* bare W(110) slab, C atom (in C8H24N4Ta; bonded to 3 H and N; C-N 1.47 Å; one of 6 alike) of reacted Ta(NMe2)5 (split into C8H24N4Ta (on W) and C2H6N (on W)), coverage 0.88 per nm²: r2SCAN+rVV10 (remark: other products may be lower) C-H bond distance 1.10 angstrom, vertical position with respect to the top non-H surface atom prior to adsorption 2.9 angstrom
* clean α-Al2O3(0001), C atom (bonded to H and 3 F) of intact adsorbed CHF3, coverage 0.73 per nm²: r2SCAN+rVV10 C-H bond distance 1.09 angstrom, distance from C to its nearest bonded F neighbour 1.31 angstrom, largest bonded C–F distance 1.46 angstrom, vertical position with respect to the top non-H surface atom prior to adsorption 2.5 angstrom
* dehydrated amorphous SiO2 with strained, exposed Si sites and 1.4 free OH/nm², C atom (bonded to 3 H and C; one of 2 alike) of intact adsorbed AlMe2(OiPr), coverage 0.69 per nm²: r2SCAN+rVV10 (remark: one small patch, and a learned potential made the glass; the surface is metastable, as it has a lower form; at best metastable, as a reacted form is lower) C-H bond distance 1.09 angstrom, bond distance R(C–C) 1.51 angstrom, vertical position with respect to the top non-H surface atom prior to adsorption 1.7 angstrom
* amorphous HfO2 bearing 6.7 OH groups per square nanometer, C atom (bonded to 3 H and Si; one of 3 alike) of intact adsorbed SiMe3(NMe2), coverage 0.84 per nm²: r2SCAN+rVV10 (remark: one small patch, and a learned potential made the glass) C-H bond distance 1.09 angstrom, C-Si bond distance 1.87 angstrom, vertical position with respect to the top non-H surface atom prior to adsorption 1.2 angstrom
* pristine RuAl (110) facet, C atom (bonded to H and 2 C, and to Ru of the surface; one of 4 alike) of intact adsorbed HfCp(NMe2)3, coverage 1.00 per nm²: r2SCAN+rVV10 (remark: partly dissociated, with a bond stretched by over 18%; at best metastable, as a reacted form is lower) C-H bond distance 1.09 angstrom, smallest bond length d(C–C) 1.44 angstrom, max. C-C bond distance 1.52 angstrom, C–Ru bond length to the surface 2.18 angstrom, vertical position with respect to the top non-H surface atom prior to adsorption 2.2 angstrom
* bare Al(111) slab, C atom (bonded to 3 H and N; one of 2 alike) of intact adsorbed SiMe3(NMe2), coverage 0.91 per nm²: r2SCAN+rVV10 C-H bond distance 1.09 angstrom, C-N bond distance 1.49 angstrom, vertical position with respect to the top non-H surface atom prior to adsorption 3.3 angstrom
* bare Mo(110) slab, C atom (in C12H11Mo; bonded to H and 2 C, and to Mo of the surface) of reacted Mo(C6H6)2 (split into C12H11Mo (on Mo) and H (on Mo)), coverage 0.89 per nm²: r2SCAN+rVV10 (remark: other products may be lower) C-H bond distance 1.09 angstrom, smallest bond length d(C–C) 1.44 angstrom, max. C-C bond distance 1.45 angstrom, C–Mo bond length to the surface 2.40 angstrom, vertical position with respect to the top non-H surface atom prior to adsorption 2.5 angstrom
* 4H-silicon carbide, C_i-H_i complex, 4H polytype, charge -1, C1 symmetry: RPBE at r2SCAN's lattice (remark: further local modes may be missing) C–H bond length at the defect 1.100 angstrom
* clean β-Si3N4(10-10) surface, C atom (in CH3Al; bonded to 3 H and Al) of reacted AlMe2Cl (split into CH3Al (on N), CH3 (on Si) and Cl (on Si)), coverage 0.76 per nm²: r2SCAN+rVV10 (remark: other products may be lower) C-H bond distance 1.09 angstrom, C-Al bond distance 1.92 angstrom, vertical position with respect to the top non-H surface atom prior to adsorption 3.0 angstrom
* bare Rh(111) slab, C atom (bonded to H and 2 C, and to Rh of the surface; one of 3 alike) of intact adsorbed pyridine, coverage 1.01 per nm²: r2SCAN+rVV10 C-H bond distance 1.09 angstrom, smallest bond length d(C–C) 1.43 angstrom, max. C-C bond distance 1.46 angstrom, C–Rh bond length to the surface 2.17 angstrom, vertical position with respect to the top non-H surface atom prior to adsorption 2.2 angstrom
* Si(100)-(2×1) with two Cl atoms per dimer, one at each end, C atom (in C11H13Hf; bonded to H, 2 C and Hf; one of 10 alike) of reacted HfCp2Me2 (split into C11H13ClHf (with Cl from the slab, with no bond to the surface) and CH3 (on Si)), coverage 0.85 per nm²: r2SCAN+rVV10 (remark: other products may be lower) C-H bond distance 1.08 angstrom, smallest bond length d(C–C) 1.41 angstrom, max. C-C bond distance 1.42 angstrom, C-Hf bond distance 2.51 angstrom, vertical position with respect to the top non-H surface atom prior to adsorption 5.3 angstrom
* bare TiN(100), C atom (bonded to H and 2 N) of intact adsorbed imidazole, coverage 0.86 per nm²: r2SCAN+rVV10 C-H bond distance 1.08 angstrom, distance from C to its nearest bonded N neighbour 1.32 angstrom, largest bonded C–N distance 1.35 angstrom, vertical position with respect to the top non-H surface atom prior to adsorption 2.9 angstrom
* bare Ir(111) slab, C atom (in C14H17Ru; bonded to 3 H and C; 4.9 Å above the adsorbate-free surface's top heavy atom) of reacted Ru(EtCp)2 (split into C14H17Ru (on Ir) and H (on Ir)), coverage 0.98 per nm²: r2SCAN+rVV10 (remark: other products may be lower) C-H bond distance 1.09 angstrom, bond distance R(C–C) 1.52 angstrom
* gaseous pentaethoxoniobium (Nb(OEt)5), C atom (bonded to 2 H, O and C; one of 5 alike), isolated molecule: r2SCAN+rVV10 C-H bond distance 1.10 angstrom, C-O bond distance 1.40 angstrom, bond distance R(C–C) 1.52 angstrom
* clean (100) surface of germanium with p(2×2) ordering of buckled dimers, C atom (bonded to H, N and C; one of 2 alike) of intact adsorbed pyridine, coverage 0.78 per nm²: r2SCAN+rVV10 C-H bond distance 1.08 angstrom, C-N bond distance 1.34 angstrom, bond distance R(C–C) 1.38 angstrom, vertical position with respect to the top non-H surface atom prior to adsorption 2.1 angstrom
* ruthenium (0001) bearing a complete H adlayer in the fcc positions, C atom (bonded to 2 H and 2 C; one of 2 alike) of intact adsorbed 3-hexyne, coverage 0.99 per nm²: r2SCAN+rVV10 (remark: at best metastable, as a reacted form is lower; a bond of the surface opens) C-H bond distance 1.09 angstrom, smallest bond length d(C–C) 1.51 angstrom, max. C-C bond distance 1.53 angstrom, vertical position with respect to the top non-H surface atom prior to adsorption 3.0 angstrom
* gaseous methoxo(methyl)bis(methylcyclopentadienyl)hafnium (Hf(MeCp)2Me(OMe)), C atom (bonded to H, 2 C and Hf; C-C 1.41 to 1.42 Å, C-Hf 2.53 Å; one of 4 alike), isolated molecule: r2SCAN+rVV10 C-H bond distance 1.08 angstrom
* gaseous tetraethoxohafnium (Hf(OEt)4), C atom (bonded to 2 H, O and C; one of 4 alike), isolated molecule: r2SCAN+rVV10 C-H bond distance 1.10 angstrom, C-O bond distance 1.40 angstrom, bond distance R(C–C) 1.52 angstrom
* bare NiAl(110), C atom (bonded to 2 H, C and S) of intact adsorbed EtSH, coverage 1.08 per nm²: r2SCAN+rVV10 C-H bond distance 1.09 angstrom, bond distance R(C–C) 1.51 angstrom, C-S bond distance 1.83 angstrom, vertical position with respect to the top non-H surface atom prior to adsorption 3.2 angstrom
* gaseous diethyltellurium (TeEt2), C atom (bonded to 3 H and C; one of 2 alike), isolated molecule: r2SCAN+rVV10 C-H bond distance 1.09 angstrom, bond distance R(C–C) 1.52 angstrom
* bare CoSi2(111), ending in a Si-Co-Si trilayer, C atom (in C4H12NSi; bonded to 2 H, N and C; one of 2 alike) of reacted SiH3(NEt2) (split into C4H12NSi (on Co and Si) and H (on Co and Si)), coverage 0.91 per nm²: r2SCAN+rVV10 (remark: other products may be lower) C-H bond distance 1.09 angstrom, C-N bond distance 1.50 angstrom, bond distance R(C–C) 1.51 angstrom, vertical position with respect to the top non-H surface atom prior to adsorption 2.9 angstrom
* bare Cu(111), C atom (bonded to 3 H and Si; one of 3 alike) of intact adsorbed SiHMe3, coverage 1.14 per nm²: r2SCAN+rVV10 C-H bond distance 1.09 angstrom, C-Si bond distance 1.86 angstrom, vertical position with respect to the top non-H surface atom prior to adsorption 4.1 angstrom
* pristine am-InGaZnO4 surface, C atom (bonded to 3 H and C) of intact adsorbed EtSH, coverage 0.86 per nm²: r2SCAN+rVV10 (remark: one small patch, and a learned potential made the glass; at best metastable, as a reacted form is lower) C-H bond distance 1.09 angstrom, bond distance R(C–C) 1.51 angstrom, vertical position with respect to the top non-H surface atom prior to adsorption 1.6 angstrom
* pristine wurtzite ZnO(10-10), C atom (in C9H24HfN3; bonded to 2 H, N and C; one of 3 alike) of the adsorbed product of the step Hf(NEtMe)4 → Hf(NEtMe)3* + NEtMe*, coverage 0.75 per nm²: r2SCAN+rVV10 (remark: the product may have lower forms) C-H bond distance 1.10 angstrom, C-N bond distance 1.48 angstrom, bond distance R(C–C) 1.52 angstrom, vertical position with respect to the top non-H surface atom prior to adsorption 2.8 angstrom
* bare Co(0001) slab, C atom (bonded to H and 2 C, and to Co of the surface; one of 2 alike) of intact adsorbed pyrrole, coverage 1.19 per nm²: r2SCAN+rVV10 C-H bond distance 1.08 angstrom, smallest bond length d(C–C) 1.43 angstrom, max. C-C bond distance 1.46 angstrom, C–Co bond length to the surface 2.08 angstrom, vertical position with respect to the top non-H surface atom prior to adsorption 2.1 angstrom
* gaseous benzotriazole, C atom (bonded to H and 2 C; C-C 1.38 to 1.41 Å; the higher in binding energy of 2 such), isolated molecule: r2SCAN+rVV10 C-H bond distance 1.08 angstrom
* gaseous 1-methylcyclopentadiene (MeCpH), C atom (bonded to H and 2 C; C-C 1.35 to 1.46 Å; the higher in binding energy of 2 such), isolated molecule: r2SCAN+rVV10 C-H bond distance 1.08 angstrom
* gaseous vinyltrimethylsilane (SiMe3(vinyl)), C atom (bonded to 2 H and C), isolated molecule: r2SCAN+rVV10 C-H bond distance 1.09 angstrom, bond distance R(C–C) 1.33 angstrom